First-principles data

1. Bi₂Ba₂O₂Te₃ [C2/m, No. 12]: r2SCAN+rVV10 electron DOS mass mde 1.6 m0, effective density of states for electrons at T = 300 K 5.2e+19 cm^-3, energy separation to the next conduction band 0.13 eV, mh* 0.37 m0, m*_DOS,h 0.80 m0, effective density of states in the valence band at 300 K 1.8e+19 cm^-3